Calculated properties

At the DFT (PBEsol) level, a neutral Cu monovacancy (V_Cu) (site 1 of 5) in NiCu15 [P-6m2, no. 187] (48-atom supercell) shows a density of states within about 0.4 eV of the Fermi level of 0.377 states/eV per atom.
According to WC, the (101) surface of TiAu2 [I4/mmm, no. 139] (d_slab = 15.8 Å) has a net magnetic moment of 0.1 μB/atom.
According to HSE06 hybrid DFT, a neutral As antisite on the Nb site (As_Nb) (site 3 of 3) in Ta2Nb4As3P3 [C2, no. 5] (36-atom supercell) (remark: doubtful: the moment doesn't fit the electron count, so bands are partly filled on this k-mesh) has a calculated gap between filled and empty levels of 0.000 eV, a net spin moment of the cell of 0.503 μB and a largest spin moment on one atom of 0.168 μB.
According to PET-OMat-S (machine-learned potential), PtAgCu5Al [R3m, no. 160] has a volume of 13 Å³/atom.